First-principles data

compound, symmetry, theory, remark, enthalpy of mixing ΔH_mix from the Amm2 end members Sr2HfTiO6 and Sr2ZrTiO6 [meV per atom]
Sr4HfZrTi2O12, No. 25, MACE-MPA-0 (machine-learned potential), doubtful: the cell and its end members may not have kept one structure, 0.363